Computed values

Ni$_3$CoSi$_8$ (Cmmm) by vdW-DF → DOS near E$_F$ (about ±0.4 eV) 0.214 states/eV per atom
WTiRu2O8 (P2/m), +1.5% uniaxial strain along [001], other dimensions held by DFT (r2SCAN) → DOS near E$_F$ (about ±0.4 eV) 0.515 states/eV per atom, E$_{strain}$ 2.108 meV atom⁻¹, stress along the uniaxial loading direction (positive for tension) 4.828 GPa
Hf$_3$WSe$_2$Te$_6$ (P3m1) by vdW-DF2 → DOS near E$_F$ (about ±0.4 eV) 0.362 states/eV per atom
TaTiC (Imma), +2.25% biaxial strain parallel to (001) by AM05 (remark: doubtful: the average over energy may be far from the value at the Fermi level itself, and can even change the other way) → DOS near E$_F$ (about ±0.4 eV) 0.600 states/eV per atom
Pd$_2$PtHfGe$_2$ (P2/m) by DFT (r2SCAN) → DOS near E$_F$ (about ±0.4 eV) 0.527 states/eV per atom
MoCrN$_2$ (Cc) by WC (remark: doubtful) → DOS near E$_F$ (about ±0.4 eV) 0.527 states/eV per atom
WCr3O8 (Pm) by r2SCAN+rVV10 → DOS near E$_F$ (about ±0.4 eV) 0.278 states/eV per atom, spin polarisation in the vicinity of the Fermi level 75.11 %, maximum site-projected spin moment 2.233 μB
Al$_2$RuLa$_3$O$_9$ (P4/mmm) by LAK → DOS near E$_F$ (about ±0.4 eV) 0.111 states/eV per atom, spin polarisation in the vicinity of the Fermi level -72.71 %
ReMo$_3$S$_8$ (P$\bar{6}$m2) by DFT-PBEsol → DOS near E$_F$ (about ±0.4 eV) 0.252 states/eV per atom
KNa$_2$Te$_3$ (P$\bar{6}$2m) by PBE+D3(BJ) → DOS near E$_F$ (about ±0.4 eV) 0.429 states/eV per atom
Al$_2$Ni$_2$ZrHf (Amm2), +1% biaxial strain parallel to (001) by DFT-PBEsol → DOS near E$_F$ (about ±0.4 eV) 0.529 states/eV per atom, E$_{strain}$ 2.408 meV atom⁻¹, mean in-plane stress σ$_∥$ (positive = tensile) 2.381 GPa
V$_2$S$_3$Te (Imm2) by DFT (LDA) → DOS near E$_F$ (about ±0.4 eV) 0.759 states/eV per atom, maximum site-projected spin moment 0.001 μB